Relaxed structures from a DFT study of MoO2Cl2 adsorbed on Mo(110) precovered with 3.6 CH3 per nm²

They can include metastable forms and reference structures, such as a clean host or a free molecule. Learned potentials proposed many of the starting structures, and made any amorphous part.

A slab (C4Cl2H12Mo65O2), relaxed in rev-vdW-DF2 with the first 32 atoms held:
85
Lattice="10.9074 0 0 -3.6358 10.2836 0 0 0 22.5" pbc="T T F"
Mo 0 0 6
Mo 2.727 0 6
Mo 5.454 0 6
Mo 8.181 0 6
Mo -0.909 2.571 6
Mo 1.818 2.571 6
Mo 4.545 2.571 6
Mo 7.272 2.571 6
Mo -1.818 5.142 6
Mo 0.909 5.142 6
Mo 3.636 5.142 6
Mo 6.363 5.142 6
Mo -2.727 7.713 6
Mo 0 7.713 6
Mo 2.727 7.713 6
Mo 5.454 7.713 6
Mo 0.909 1.285 8.226
Mo 3.636 1.285 8.226
Mo 6.363 1.285 8.226
Mo 9.089 1.285 8.226
Mo 0 3.856 8.226
Mo 2.727 3.856 8.226
Mo 5.454 3.856 8.226
Mo 8.181 3.856 8.226
Mo -0.909 6.427 8.226
Mo 1.818 6.427 8.226
Mo 4.545 6.427 8.226
Mo 7.272 6.427 8.226
Mo -1.818 8.998 8.226
Mo 0.909 8.998 8.226
Mo 3.636 8.998 8.226
Mo 6.363 8.998 8.226
Mo 2.725 0.014 10.45
Mo 9.959 2.53 10.409
Mo 1.842 2.576 10.428
Mo 0.031 7.738 10.441
Mo 5.451 0.004 10.469
Mo 4.541 2.596 10.481
Mo 7.258 2.557 10.461
Mo -1.805 5.126 10.466
Mo 3.632 5.133 10.461
Mo 6.38 5.126 10.51
Mo 0.923 5.173 10.466
Mo 2.753 7.713 10.468
Mo 5.461 7.698 10.467
Mo 8.169 7.699 10.482
Mo -3.626 10.262 10.454
Mo 4.545 10.256 10.49
Mo 0.02 3.727 12.539
Mo 0.86 1.218 12.612
Mo 3.538 1.291 12.624
Mo 6.457 1.338 12.638
Mo 9.091 1.276 12.586
Mo 5.429 3.887 12.639
Mo 4.583 6.448 12.616
Mo -1.781 9.034 12.617
Mo 0.965 9.034 12.591
Mo 3.596 9.045 12.631
Mo 8.236 3.863 12.746
Mo 1.792 6.41 12.658
Mo 7.302 6.445 12.664
Mo -0.932 6.522 12.664
Mo 6.395 8.941 12.733
Mo 2.762 3.787 12.758
O 8.661 5.545 14.026
O 0.475 6.657 14.24
C -0.247 9.852 14.348
C 10.35 0.554 14.373
C 6.573 2.98 14.396
C 4.71 8.047 14.385
Mo -0.239 4.843 14.603
H 0.361 1.109 14.731
H 4.494 6.987 14.719
H -1.216 9.389 14.71
H 3.381 0.608 14.774
H 6.469 1.918 14.768
H 3.881 8.654 14.844
H 9.519 1.091 14.892
H 7.519 3.332 14.877
H 5.756 3.541 14.919
H 0.541 9.309 14.919
H 6.8 9.843 14.867
H 5.62 8.308 14.961
Cl 2.125 4.248 15.178
Cl -1.158 3.522 16.305
